Calculated properties

Q: What does r²SCAN+U shifted to the HSE06 gap give for SrGaWO5 [C2/c, no. 15]?
A: The refractive index at 589 nm (at 3° from c) is 1.32, the refractive index at 589 nm (along b) is 2.07 and the refractive index at 589 nm (nearly perpendicular to the bc plane) is 2.12.

Q: What does r²SCAN+rVV10 shifted to the HSE06 gap give for Ba4RhAsBr2 [P2/m, no. 10]?
A: The refractive index at 589 nm (along b) is 3.41, the refractive index at 589 nm (at 30° from c) is 3.39 and the refractive index at 589 nm (at 11° from a) is 3.97.

Q: What does r²SCAN+rVV10 shifted to the HSE06 gap give for Cs5BrF4 [C2/m, no. 12]?
A: The refractive index at 589 nm (along b) is 1.59, the refractive index at 589 nm (at 42° from a) is 1.60 and the refractive index at 589 nm (at 13° from c) is 1.60.

Task: estimate the r²SCAN shifted to the HSE06 gap+SOC result for lead hexafluorozirconate (PbZrF6) [Cmme, no. 67].
Answer: refractive index at 589 nm (along a) 1.72, refractive index at 589 nm (along b) 1.73 and refractive index at 589 nm (along c) 1.72

Q: What does r²SCAN+rVV10 shifted to the HSE06 gap give for CsBaPaS4 [I4mm, no. 107]?
A: The refractive index at 589 nm (across c) is 2.46 and the refractive index at 589 nm (along c) is 2.48.

Q: What does r²SCAN+rVV10 shifted to the HSE06 gap give for C12H11NO3 [P-1, no. 2]?
A: The refractive index at 589 nm (at 21° from a) is 1.63, the refractive index at 589 nm (at 43° from c) is 1.86 and the refractive index at 589 nm (at 49° from c) is 1.91.

Q: What does r²SCAN+rVV10 shifted to the HSE06 gap give for Tl2ReI4Cl2 [C2/m, no. 12]?
A: The refractive index at 589 nm (at 34° from c) is 2.58, the refractive index at 589 nm (at 45° from a) is 2.77 and the refractive index at 589 nm (along b) is 2.90.

Task: estimate the r²SCAN shifted to the HSE06 gap result for K3Sc2US6 [C2/m, no. 12].
Answer: refractive index at 589 nm (at 25° from b) 1.78, refractive index at 589 nm (at 26° from a) 2.01 and refractive index at 589 nm (nearly perpendicular to the ab plane) 2.19

Q: What does r²SCAN+rVV10 shifted to the HSE06 gap give for AuSe4S2Cl2 [P-1]?
A: The refractive index at 589 nm (at 18° from a) is 2.21, the refractive index at 589 nm (at 48° from c) is 3.00 and the refractive index at 589 nm (at 34° from b) is 3.45.

Task: estimate the r²SCAN+rVV10 shifted to the HSE06 gap result for CdGaCl4 [P-1].
Answer: refractive index at 589 nm (at 13° from b) 1.86, refractive index at 589 nm (at 18° from a) 1.87 and refractive index at 589 nm (nearly perpendicular to the ab plane) 2.00

Q: What does r²SCAN+U shifted to the HSE06 gap give for Ni3Mo2O8(TeO3) [C2/m, no. 12]?
A: The refractive index at 589 nm (at 12° from c) is 2.22, the refractive index at 589 nm (along b) is 2.30 and the refractive index at 589 nm (at 26° from a) is 2.33.

Q: What does r²SCAN+U shifted to the HSE06 gap give for MgNiGe2O6 [P21/c, no. 14]?
A: The refractive index at 589 nm (nearly perpendicular to the ab plane) is 1.81, the refractive index at 589 nm (along b) is 1.83 and the refractive index at 589 nm (at 4° from a) is 1.84.

Q: What does r²SCAN+rVV10 shifted to the HSE06 gap give for C15H10ClNO4S [P-1]?
A: The refractive index at 589 nm (at 38° from a) is 1.59, the refractive index at 589 nm (at 4° from c) is 1.96 and the refractive index at 589 nm (at 39° from b) is 2.40.

Task: estimate the r²SCAN shifted to the HSE06 gap result for LuVO4 [P4/nbm].
Answer: refractive index at 589 nm (across c) 2.28 and refractive index at 589 nm (along c) 2.47

Task: estimate the r²SCAN shifted to the HSE06 gap result for stannite-type Cu2CoSiS4.
Answer: refractive index at 589 nm (across c) 2.98 and refractive index at 589 nm (along c) 3.08

Q: What does r²SCAN+U shifted to the HSE06 gap give for ferric phosphate (FePO4) [Pc, no. 7]?
A: The refractive index at 589 nm (at 41° from c) is 1.67, the refractive index at 589 nm (at 45° from a) is 1.69 and the refractive index at 589 nm (along b) is 1.69.
When FePO4 (heterosite, Pnma) is measured, the refractive index is 1.91 (at 589 nm, greatest principal value, natural mineral, may contain Mn).

Q: What does r²SCAN shifted to the HSE06 gap give for AcRuO4Br [C2/m]?
A: The refractive index at 589 nm (along b) is 2.01, the refractive index at 589 nm (at 11° from c) is 2.27 and the refractive index at 589 nm (at 25° from a) is 2.32.

Task: estimate the r²SCAN+rVV10 shifted to the HSE06 gap result for ZnInGaTe4 [I-4].
Answer: refractive index at 589 nm (across c) 3.60 and refractive index at 589 nm (along c) 3.47

Task: estimate the r²SCAN+rVV10 shifted to the HSE06 gap result for C9H4Cl6O4 [P21, no. 4].
Answer: refractive index at 589 nm (at 30° from c) 1.67, refractive index at 589 nm (along b) 1.74 and refractive index at 589 nm (at 42° from a) 1.77

Q: What does r²SCAN+rVV10 shifted to the HSE06 gap give for AgHI [C2/m, no. 12]?
A: The refractive index at 589 nm (along b) is 2.10, the refractive index at 589 nm (nearly perpendicular to the bc plane) is 2.11 and the refractive index at 589 nm (at 4° from c) is 2.17.

Q: What does r²SCAN+rVV10 shifted to the HSE06 gap give for C10H14Cl2CoN2O2 [P-1]?
A: The refractive index at 589 nm (at 5° from b) is 1.57, the refractive index at 589 nm (at 47° from c) is 1.77 and the refractive index at 589 nm (at 25° from a) is 1.78.

Task: estimate the r²SCAN+rVV10 shifted to the HSE06 gap result for V2WSe4S2 [P3m1, no. 156].
Answer: refractive index at 589 nm (across c) 3.97 and refractive index at 589 nm (along c) 2.99

Task: estimate the r²SCAN+rVV10 shifted to the HSE06 gap result for C8H7N3O [P21/c].
Answer: refractive index at 589 nm (along b) 1.59, refractive index at 589 nm (at 5° from a) 1.87 and refractive index at 589 nm (nearly perpendicular to the ab plane) 2.12

Q: What does r²SCAN+rVV10 shifted to the HSE06 gap give for rubidium tetrabromoaurate (RbAuBr4) [P21/c, no. 14]?
A: The refractive index at 589 nm (at 8° from c) is 2.25, the refractive index at 589 nm (along b) is 2.41 and the refractive index at 589 nm (nearly perpendicular to the bc plane) is 2.61.
Measurements on RbAuBr4 (phase not stated) find a refractive index of 2.16 (at 589 nm, greatest principal value).

Task: estimate the r²SCAN+U shifted to the HSE06 gap result for Rb2NaMnO4 [P21/m].
Answer: refractive index at 589 nm (along b) 1.79, refractive index at 589 nm (along a) 1.80 and refractive index at 589 nm (along c) 1.83

Task: estimate the r²SCAN shifted to the HSE06 gap result for LiTlPbF4 [P21/m, no. 11].
Answer: refractive index at 589 nm (at 21° from a) 1.79, refractive index at 589 nm (at 37° from c) 1.82 and refractive index at 589 nm (along b) 1.84

Task: estimate the r²SCAN shifted to the HSE06 gap result for Rb2AuNpO6 [I4/mmm, no. 139].
Answer: refractive index at 589 nm (across c) 2.74 and refractive index at 589 nm (along c) 2.00

Task: estimate the r²SCAN shifted to the HSE06 gap result for NaGaOSe [Pmc21].
Answer: refractive index at 589 nm (along a) 2.25, refractive index at 589 nm (along b) 2.01 and refractive index at 589 nm (along c) 1.93

Q: What does r²SCAN shifted to the HSE06 gap give for Li2Mg3PuO6 [C2/m]?
A: The refractive index at 589 nm (along b) is 1.81, the refractive index at 589 nm (along a) is 1.82 and the refractive index at 589 nm (perpendicular to the ab plane) is 1.89.

Task: estimate the r²SCAN+rVV10 shifted to the HSE06 gap result for Ba2CuAgSb2 [P-6m2].
Answer: refractive index at 589 nm (across c) 4.89 and refractive index at 589 nm (along c) 4.37

Q: What does r²SCAN shifted to the HSE06 gap give for Ni2GeSe4 [Pnma]?
A: The refractive index at 589 nm (along a) is 4.37, the refractive index at 589 nm (along b) is 4.38 and the refractive index at 589 nm (along c) is 4.44.

Q: What does r²SCAN+U shifted to the HSE06 gap give for CsRbWF6 [P-31c, no. 163]?
A: The refractive index at 589 nm (across c) is 1.48 and the refractive index at 589 nm (along c) is 1.46.